Computed values

bare zinc-blende ZnS(110), recoil ejection of S from the surface, 10.14 eV S recoil perpendicular to and away from the surface, site 2.05 Å below the outermost atom, 4 S–Zn surface bonds, cell area 1.22 nm², 0 K, one run by r2SCAN molecular dynamics → restoring force on the sulfur atom at t = 72.05 fs 0.55 eV/Å, restoring force on the sulfur atom at t = 85.91 fs 0.46 eV/Å, restoring force on the sulfur atom at t = 103.64 fs 0.44 eV/Å, restoring force on the sulfur atom at t = 122.66 fs 0.40 eV/Å, restoring force on the sulfur atom at t = 139.52 fs 0.31 eV/Å, restoring force on the sulfur atom at t = 160.83 fs 0.24 eV/Å